{"compound": "monoclinic SnZnAg₂SeTe₃", "space_group": "Cm", "system": "using the Ag₂ZnSnSTe₃ cell parameters", "method": "DFT (PBEsol)", "electronic DOS in a window of about ±0.2 eV centered on the Fermi energy [states/eV per atom]": 0.093}
{"compound": "orthorhombic InGe₂Te₃", "space_group": "Immm", "system": "(001) biaxial strain, ε = -1.5%", "method": "r2SCAN meta-GGA", "electronic DOS in a window of about ±0.2 eV centered on the Fermi energy [states/eV per atom]": 0.273, "E_strain [meV atom⁻¹]": 3.506, "average in-plane normal stress (+ tensile, − compressive) [GPa]": -1.492}
{"compound": "hexagonal AlCu₆Pt", "space_group": "P6̄m2", "method": "DFT (PBEsol)", "E_f [eV atom⁻¹]": -0.16}
{"compound": "tetragonal SnLi₈", "space_group": "I4/mmm", "method": "PET-OMat-S (machine-learned potential)", "B0 [GPa]": 19}
{"compound": "trigonal Ag₂SrS₂", "space_group": "P3̄m1", "method": "r²SCAN50", "computed lowest direct bandgap [eV]": 4.432}
{"compound": "triclinic C₄N₅S₃", "space_group": "P1̄", "system": "(100) biaxial strain, ε = +2%", "method": "sX-LDA", "computed bandgap energy [eV]": 0.00}
{"compound": "monoclinic manganous bromide", "space_group": "C2/m", "method": "DFT-LDA", "net magnetic moment μ [μB/atom]": 0.00}
{"compound": "alpha-plumbous oxide", "system": "ε_[110] = -2%, uniaxial", "method": "r²SCAN+rVV10", "E_strain [meV atom⁻¹]": 3.158, "uniaxial stress σ (positive in tension) [GPa]": -2.559}
{"compound": "Ca3CuN2O", "space_group": "P4/mmm", "system": "+3% uniaxial strain along [001]", "method": "DFT-LDA", "mean atomic volume [Å^3/atom]": 14.4}
{"compound": "tetragonal Cu₂MoZr₅", "space_group": "I4/mmm", "method": "MACE-MPA-0 (machine-learned potential)", "min. optical phonon freq. at Γ (imag. as negative) [1/cm]": 34.87}
{"compound": "rhombohedral Hf₃Te₂Se", "space_group": "R32", "method": "r2SCAN meta-GGA", "remark": "without LO-TO splitting", "maximum zone-center phonon frequency (no LO-TO splitting) [1/cm]": 198}
{"compound": "tetragonal Cs₂SCl₂Br₄", "space_group": "I4/mmm", "method": "r2SCAN meta-GGA", "E_f [eV atom⁻¹]": -1.13}
{"compound": "cubic AuGeSb", "space_group": "F4̄3m", "system": "ε_[110] = +2%, uniaxial", "method": "WC", "electronic DOS in a window of about ±0.2 eV centered on the Fermi energy [states/eV per atom]": 0.284, "average Fermi velocity [10⁵ m/s]": 7.921}
{"compound": "trigonal Ta₃W₂Nb₄", "space_group": "P3̄m1", "method": "PET-OMat-S (machine-learned potential)", "E_f [eV atom⁻¹]": 0.00}
{"compound": "tetragonal Ni₂IrTa", "space_group": "P4/mmm", "system": "using the TaCoNi₂ cell parameters", "method": "AM05", "electronic DOS in a window of about ±0.2 eV centered on the Fermi energy [states/eV per atom]": 0.253, "average Fermi velocity [10⁵ m/s]": 3.213, "highest spin moment of any atom [Bohr magnetons]": 0.000}
{"compound": "monoclinic Co₅Ta", "space_group": "C2/m", "method": "PET-OMat-S (machine-learned potential)", "mean atomic volume [Å^3/atom]": 11.8}
{"compound": "rhombohedral Co₃RuMoTi", "space_group": "R3m", "method": "DFT (PBEsol)", "mean atomic volume [Å^3/atom]": 12.4}
{"compound": "tetragonal Zn₄P₂BrCl", "space_group": "I4̄", "method": "MACE-MPA-0 (machine-learned potential)", "E_f [eV atom⁻¹]": -0.53}
{"compound": "LiHg2AlSe4", "space_group": "I-4", "method": "WC", "elastic-constant Debye temperature TD [K]": 170.3}
{"compound": "CsCl-type YAu", "method": "r2SCAN meta-GGA", "remark": "without LO-TO splitting", "maximum zone-center phonon frequency (no LO-TO splitting) [1/cm]": 101}
{"compound": "tetragonal In₂V₃Ta₃", "space_group": "I4mm", "method": "AM05", "remark": "doubtful: it includes the strain energy of another functional's geometry", "E_f [eV atom⁻¹]": 0.04}
{"compound": "MnAlSn", "space_group": "P4/nmm", "system": "spins parallel", "method": "r2SCAN meta-GGA", "electronic DOS in a window of about ±0.4 eV centered on the Fermi energy [states/eV per atom]": 0.465, "electron spin polarization in an energy window around EF [%]": -32.89, "highest spin moment of any atom [Bohr magnetons]": 3.320}
{"compound": "orthorhombic SnWTi₂", "space_group": "Cmcm", "system": "[010]–[001] shear strain: +2.25%", "method": "DFT (PBEsol)", "computed bandgap energy [eV]": 0.00}
{"compound": "orthorhombic In₉Ag₃SrBa₂", "space_group": "Fmm2", "method": "HSE06 hybrid DFT", "computed bandgap energy [eV]": 0.00}